When Cu<sub>3</sub>Hg<sub>5</sub> (space group P4/mmm) is calculated with GAM (remark: doubtful: it relaxed to a cell whose proportions differ from the given one's by over 8%), the N(E) within ~0.2 eV of E<sub>F</sub> is 0.351 states/eV per atom.
When MoLiPO (space group Pmma) ((100) biaxial strain, ε<sub>∥</sub> = +2.4%, ε<sub>⊥</sub> = 0) is calculated with r2SCAN, the N(E) within ~0.2 eV of E<sub>F</sub> is 0.602 states/eV per atom, the strain energy per atom is 8.555 meV atom⁻¹ and the mean in-plane normal stress in the tension-positive convention is 3.937 GPa.